First-principles data

crystal & system & method & remark & result \\
\hline
amorphous HfO$_2$ with 6.7 OH/nm² & reaction O-H* + HfCp(OMe)3 → O-Hf(C5H5)(OMe)2* + MeOH (HfCp(OMe)3 = (cyclopentadienyl)trimethoxohafnium) at a full inhibitor layer of (dimethylamino)trimethylsilane (bound by SiMe3(NMe2) + H* → SiC3H9* + C2H7N; 2.5 per nm²), supercell area of 1.19 nm² & HSE06-D3(BJ)//r²SCAN+rVV10 & not checked against measurements; one patch of a glass that a learned potential made & transition-state energy (relative to the separated reactants) 0.13 eV; activation barrier (from the adsorbed state) 1.12 eV; shift of the transition-state energy by the inhibitor (inhibited less uninhibited surface, each at its best site) 2.07 eV; reaction energy (from the separated reactants to the adsorbed products) -0.05 eV; reaction energy (from the separated reactants to the separated products) -0.14 eV \\
bare Ru(0001) & reaction Ru(EtCp)2 → C14H17Ru* + H* (by C-H scission; Ru(EtCp)2 = bis(ethylcyclopentadienyl)ruthenium) at a full inhibitor layer of acetone (bound by acetone → C3H5O* + ½ H2; 4.4 per nm²), less one molecule per cell,, 1.57 nm² cell, gas at 10 Pa & transition-state theory on rev-vdW-DF2//r²SCAN+rVV10 & not checked against measurements; an unconfirmed saddle; assumes that the H is carried off; the inhibitors move aside, over an unknown barrier; with estimated vibrations & log10 of the net rate per site in s⁻¹, ignoring competing reactions (150 °C) 2.6; log10 of the net rate per site in s⁻¹, ignoring competing reactions (250 °C) 1.8; log10 of the net rate per site in s⁻¹, ignoring competing reactions (350 °C) 1.3 \\